Simulation summary

Crystal  Symmetry  Functional  Remark  ΔH$_f$ [eV/atom]
WCo$_2$Al$_3$  #123  SevenNet-0 (machine-learned potential)  doubtful: it relaxed to a cell whose proportions differ from the given one's by over 8%  -0.48
KMnBiCl$_6$  #149  GGA-PBEsol  -  -1.28